DFT results

clean β-Ga$_2$O$_3$(010), top Ga atom (originally bonded to 3 O) carrying 1 hfac (the surface has 1 H on its O atoms), 1.37 nm² cell; r2SCAN+rVV10 (remark: the surface is metastable, as it has a lower form); Bader charge of the Ga atom 1.97 e; total Bader charge of the ligands -0.76 e; outward displacement of the Ga atom 0.23 Å; length of the Ga atom's shortest bond to the surface 1.76 Å; number of the Ga atom's remaining bonds to the surface 3